1. single Zn adatom on clean InAs(110): transition-state theory on HSE06//r²SCAN+rVV10 with r²SCAN+rVV10's prefactor (remark: the same calculation in r2SCAN+rVV10 missed its lab check on barriers) jump rate per path in the next-easiest direction after the easiest at 25 °C 4800 s⁻¹, jump rate per path in the next-easiest direction after the easiest at 100 °C 410000 s⁻¹, jump rate per path in the next-easiest direction after the easiest at 250 °C 6.7e+07 s⁻¹, jump rate per path in the next-easiest direction after the easiest at 400 °C 1.1e+09 s⁻¹
2. lone Mo ad-atom on W(100): transition-state theory on PBEsol with r²SCAN+rVV10's prefactor (remark: the same calculation in r2SCAN+rVV10 missed its lab check on barriers) jump rate per path in the next-easiest direction after the easiest at 25 °C 9.1e-28 s⁻¹, jump rate per path in the next-easiest direction after the easiest at 100 °C 8.7e-20 s⁻¹, jump rate per path in the next-easiest direction after the easiest at 250 °C 1.1e-10 s⁻¹, jump rate per path in the next-easiest direction after the easiest at 400 °C 1.2e-05 s⁻¹
3. lone P ad-atom on Ru(10-10): transition-state theory on PBEsol (remark: the same calculation in r2SCAN+rVV10 missed its lab check on barriers) jump rate per path in the next-easiest direction after the easiest at 25 °C 4.1e-09 s⁻¹, jump rate per path in the next-easiest direction after the easiest at 100 °C 7.1e-05 s⁻¹, jump rate per path in the next-easiest direction after the easiest at 250 °C 4.7 s⁻¹, jump rate per path in the next-easiest direction after the easiest at 400 °C 2200 s⁻¹
4. single In atom adsorbed on clean orthorhombic NiSi(010) (Pnma axes, b shortest): transition-state theory on RPBE with r²SCAN+rVV10's prefactor (remark: the same calculation in r2SCAN+rVV10 missed its lab check on barriers; probably depends on the cell's size; the thin slab distorts; the surface is metastable, as it has a lower form) jump rate per path in the next-easiest direction after the easiest at 25 °C 3200 s⁻¹, jump rate per path in the next-easiest direction after the easiest at 100 °C 220000 s⁻¹, jump rate per path in the next-easiest direction after the easiest at 250 °C 2.9e+07 s⁻¹, jump rate per path in the next-easiest direction after the easiest at 400 °C 4.3e+08 s⁻¹
5. lone F ad-atom on Ir(110): transition-state theory on RPBE with PBEsol's prefactor (remark: the same calculation in r2SCAN+rVV10 missed its lab check on barriers) jump rate per path in the next-easiest direction after the easiest at 25 °C 1.7e+06 s⁻¹, jump rate per path in the next-easiest direction after the easiest at 100 °C 2.8e+07 s⁻¹, jump rate per path in the next-easiest direction after the easiest at 250 °C 7e+08 s⁻¹, jump rate per path in the next-easiest direction after the easiest at 400 °C 4.2e+09 s⁻¹
6. lone B ad-atom on Rh(110): transition-state theory on PBEsol (remark: the same calculation in r2SCAN+rVV10 missed its lab check on barriers) jump rate per path in the next-easiest direction after the easiest at 25 °C 2.4e-11 s⁻¹, jump rate per path in the next-easiest direction after the easiest at 100 °C 1.3e-06 s⁻¹, jump rate per path in the next-easiest direction after the easiest at 250 °C 0.31 s⁻¹, jump rate per path in the next-easiest direction after the easiest at 400 °C 300 s⁻¹
7. a single Ti adatom on Cu(110) under 3% of biaxial compression: transition-state theory on RPBE with r²SCAN+rVV10's prefactor (remark: not checked against measurements; the adatom is metastable, as it's lower once it enters or rearranges the surface) jump rate per path in the next-easiest direction after the easiest at 25 °C 2.6e-12 s⁻¹, jump rate per path in the next-easiest direction after the easiest at 100 °C 2e-07 s⁻¹, jump rate per path in the next-easiest direction after the easiest at 250 °C 0.076 s⁻¹, jump rate per path in the next-easiest direction after the easiest at 400 °C 93 s⁻¹
8. single Sb adatom on clean GaN(10-10): transition-state theory on HSE06//r²SCAN+rVV10 with r²SCAN+rVV10's prefactor (remark: the same calculation in r2SCAN+rVV10 missed its lab check on barriers; assumes that the spin changes freely along the path; the prefactor is assumed, and may be tenfold off) jump rate per path in the next-easiest direction after the easiest at 25 °C 5e-19 s⁻¹, jump rate per path in the next-easiest direction after the easiest at 100 °C 7.4e-13 s⁻¹, jump rate per path in the next-easiest direction after the easiest at 250 °C 8e-06 s⁻¹, jump rate per path in the next-easiest direction after the easiest at 400 °C 0.064 s⁻¹